Nd2MgSnO6 in P21/c by r2SCAN+rVV10 (remark: 4f moments left out) → magnetic moment 0.00 μB per atom
Th-Tl compound Th3Tl5 in Cmcm, #63 by r²SCAN → magnetic moment 0.00 μB per atom
holmium gallium antimonide (Ho2GaSb4) in P-4m2, #115 by r2SCAN+rVV10 (remark: 4f moments left out) → magnetic moment 0.00 μB per atom
Mg-Zn compound Mg5Zn6 in Cmmm, #65 by r²SCAN → magnetic moment 0.00 μB per atom
Cd31CoO16Te16 in C2, #5 by r²SCAN (remark: the magnetic order is undecided) → magnetic moment 0.05 μB per atom
Cr47SnC48 in P-62m by r²SCAN → magnetic moment 0.00 μB per atom
Pr3BiO4Br4 in P4mm, #99 by r²SCAN (remark: 4f moments left out) → magnetic moment 0.00 μB per atom
SrBe(PO4)F in P2_1/c, #14 by r2SCAN+rVV10 → magnetic moment 0.00 μB per atom
nevskite (BiSe) by r2SCAN+D4 → magnetic moment 0.00 μB per atom
Mg2NCl in R-3m, #166 by HSE → magnetic moment 0.00 μB per atom
iron titanium oxide (Fe17Ti11O42) in P1, #1 by r2SCAN+U → magnetic moment 0.63 μB per atom
scandium hafnium nitride (Sc5HfN6) in C2/m, #12 by r²SCAN → magnetic moment 0.00 μB per atom
Cd2InBi5 in C2/m by r2SCAN+rVV10 → magnetic moment 0.00 μB per atom
barium cobalt silicide (BaCoSi2) in Cmcm, #63 by r²SCAN → magnetic moment 0.00 μB per atom
CdAlSbTe in Pca21 by r2SCAN+rVV10 → magnetic moment 0.00 μB per atom
gallium sulfide (GaS) in Pnnm, #58 by r²SCAN → magnetic moment 0.00 μB per atom
Ca7AlRu16O48 in Cm by r²SCAN (remark: the magnetic order is undecided) → magnetic moment 0.15 μB per atom
Ba11Sr4PdO16 in I4/mmm by GGA-PBEsol → magnetic moment 0.00 μB per atom
Ti2Sn3O10 in P-421m by r2SCAN+rVV10 → magnetic moment 0.00 μB per atom
Sr3MgGe2O8 in C2/c, #15 by r²SCAN → magnetic moment 0.00 μB per atom
hafnium nitride (Hf3N2) in P6_3mc, #186 by r²SCAN → magnetic moment 0.00 μB per atom
Ge by r2SCAN+rVV10 → magnetic moment 0.00 μB per atom
Sm-Co-Ga compound SmCoGa4 in Cmcm, #63 by r²SCAN (remark: 4f moments left out) → magnetic moment 0.00 μB per atom
rock-salt TiN in Fm-3m by r2SCAN+rVV10 → magnetic moment 0.00 μB per atom